Simulation summary

## a-In₀.₄₉W₀.₁₉Sn₀.₁₈Zn₀.₁₄O₁.₈₀₅
r²SCAN with HSE06's shift results
remark: a learned potential made the glass
computed Tauc gap: 3.35 eV
refractive index at 633 nm: 2.090

## a-Si-H (42 at.% H, balance Si, mass density 2.090 g cm⁻³)
r²SCAN+rVV10 results
remark: a learned potential made the glass
Young's modulus: 73.0 GPa
mean coordination: 4.01
mean bond length: 2.314 Å
formation energy: 0.210 eV/atom
pressure: 6.0 GPa

## a-Hf₀.₄₅Nb₀.₂₉La₀.₁₈Si₀.₀₈O₂.₀₅₅
r²SCAN+rVV10 results
remark: a learned potential made the glass
density: 6.855 g/cm³
Young's modulus: 102 GPa
mean coordination of the cations: 6.24
mean bond length: 2.139 Å
formation energy: -3.42 eV/atom

## a-Si–N (74 at.% Si and 26 at.% N, mass density 2.458 g cm⁻³)
DFT-r2SCAN results
remark: a learned potential made the glass
static dielectric constant: 14.7

## Fe₀.₇₅Ta₀.₀₉B₀.₁₆ metallic glass
DFT-r2SCAN results
remark: a learned potential made the glass
density: 8.736 g/cm³
mean coordination: 12.2
mean bond length: 2.530 Å
formation energy: 0.0525 eV/atom

## a-Zr₀.₅₄Ta₀.₂₄Ti₀.₂₂O₂.₁₂
DFT-r2SCAN results
remark: a learned potential made the glass
static dielectric constant: 23.4

## a-Sb₀.₅₂Te₀.₃₃S₀.₁₅
r²SCAN with HSE06's shift results
remark: a learned potential made the glass
refractive index at 1550 nm: 4.932

## a-Ga₀.₂₃Ge₀.₂₈Se₀.₄₉
r²SCAN+rVV10 results
remark: a learned potential made the glass
density: 4.876 g/cm³
Young's modulus: 40.5 GPa
mean coordination: 3.25
mean bond length: 2.484 Å
formation energy: -0.318 eV/atom

## amorphous Ge64Ba21Ti9Bi6 oxide
r²SCAN with HSE06's shift results
remark: a learned potential made the glass
computed Tauc gap: 4.42 eV
refractive index at 633 nm: 1.815

## a-Ge₀.₅Te₀.₁₅Se₀.₃₅
r²SCAN with HSE06's shift results
remark: a learned potential made the glass
refractive index at 1550 nm: 3.984

## a-Ge₀.₂₂Si₀.₄₅Se₀.₃₃
r²SCAN+rVV10 results
remark: a learned potential made the glass
density: 3.771 g/cm³
Young's modulus: 58.7 GPa
mean coordination: 3.34
mean bond length: 2.380 Å
formation energy: -0.0514 eV/atom

## a-In₀.₇₃Sn₀.₁₆Zn₀.₁₁O₁.₅₃
r²SCAN with HSE06's shift results
remark: a learned potential made the glass
refractive index at 633 nm: 2.146

## amorphous yttrium hafnium oxynitride (Hf/(Y+Hf) = 0.29, N/(N+O) = 0.42)
r²SCAN with HSE06's shift results
remark: a learned potential made the glass
computed Tauc gap: 3.38 eV
refractive index at 633 nm: 2.310

## amorphous silicon magnesium oxynitride (Mg/(Si+Mg) = 0.19, N/(N+O) = 0.09)
r²SCAN with HSE06's shift results
remark: a learned potential made the glass
computed Tauc gap: 6.24 eV
refractive index at 633 nm: 1.572

## amorphous Sn51Zn22W20Ga7 oxide
r²SCAN with HSE06's shift results
remark: a learned potential made the glass
computed Tauc gap: 3.39 eV
refractive index at 633 nm: 2.033

## amorphous As31Ge26Ga12Se31
DFT-r2SCAN results
remark: a learned potential made the glass
static dielectric constant: 14.1

## amorphous Zr72Al28 oxide
DFT-r2SCAN results
remark: a learned potential made the glass
static dielectric constant: 20.2

## a-Hf₀.₉₁Ti₀.₀₉O₂
r²SCAN+rVV10 results
remark: a learned potential made the glass
density: 8.885 g/cm³
Young's modulus: 150 GPa
mean coordination of the cations: 6.27
mean bond length: 2.086 Å
formation energy: -3.69 eV/atom

## amorphous Al43Te57 oxide
DFT-r2SCAN results
remark: a learned potential made the glass
static dielectric constant: 13.0

## a-Ge₀.₃₄Te₀.₁₆Se₀.₅
r²SCAN with HSE06's shift results
remark: a learned potential made the glass
refractive index at 1550 nm: 2.963

## a-In₀.₆₁Al₀.₃₉O₁.₅
r²SCAN with HSE06's shift results
remark: a learned potential made the glass
refractive index at 633 nm: 1.941

## amorphous silicon magnesium oxynitride (Mg/(Si+Mg) = 0.27, N/(N+O) = 0.73)
r²SCAN with HSE06's shift results
remark: a learned potential made the glass
computed Tauc gap: 4.79 eV
refractive index at 633 nm: 1.914

## amorphous Al31Ca25Si25B19 oxide
r²SCAN+rVV10 results
remark: a learned potential made the glass
density: 2.670 g/cm³
Young's modulus: 74.4 GPa
mean coordination of the cations: 4.45
mean bond length: 1.898 Å
formation energy: -3.08 eV/atom

## amorphous silicon aluminum boron oxynitride (Al/(Si+Al+B) = 0.19, B/(Si+Al+B) = 0.06, N/(N+O) = 0.4)
DFT-r2SCAN results
remark: a learned potential made the glass
static dielectric constant: 6.48

## a-In₀.₆₆Sn₀.₂Ga₀.₁₄O₁.₆
r²SCAN with HSE06's shift results
remark: a learned potential made the glass
refractive index at 633 nm: 2.100

## a-Ge₀.₂₉Te₀.₄₇S₀.₂₄
r²SCAN with HSE06's shift results
remark: a learned potential made the glass; this method failed a lab check: Tauc gap, between like materials
computed Tauc gap: 0.806 eV

## a-Sn₀.₆₈Si₀.₁₉W₀.₁₃O₂.₁₃
r²SCAN+rVV10 results
remark: a learned potential made the glass
density: 5.674 g/cm³
Young's modulus: 89.1 GPa
mean coordination of the cations: 5.32
mean bond length: 1.970 Å
formation energy: -1.98 eV/atom

## amorphous aluminum zirconium oxynitride (Zr/(Al+Zr) = 0.13, N/(N+O) = 0.41)
DFT-r2SCAN results
remark: a learned potential made the glass
static dielectric constant: 11.3

## amorphous Al37Hf32Zr31 oxynitride with 28% N
DFT-r2SCAN results
remark: a learned potential made the glass
static dielectric constant: 19.0

## a-Si₀.₁₂Sb₀.₂₃Se₀.₆₅
a learned potential results
density: 4.422 g/cm³
number density: 32.20 atoms/nm³

## a-As₀.₃₂Se₀.₆₈
DFT-r2SCAN results
remark: a learned potential made the glass
static dielectric constant: 10.9

## amorphous Hf69Sr31 oxide
r²SCAN+rVV10 results
remark: a learned potential made the glass
density: 7.640 g/cm³
Young's modulus: 105 GPa
mean coordination of the cations: 6.29
mean bond length: 2.255 Å
formation energy: -3.63 eV/atom